{"formula": "cubic boron arsenide", "case": "(110) in-plane biaxial strain of +2.4%, no out-of-plane cell relaxation", "xc": "PBE0@PBE", "theoretical band gap [eV]": 2.31, "lab value": "unstrained BAs (zincblende, F-43m): band gap 1.82 eV"}
{"formula": "zinc-blende ZnS", "case": "(001) in-plane biaxial strain of -1.5%", "xc": "PBE", "mean electron effective mass [m_e]": 0.18, "lab value": "unstrained ZnS (zincblende, F-43m): electron mass 0.34 m_e (average mass at zone centre)"}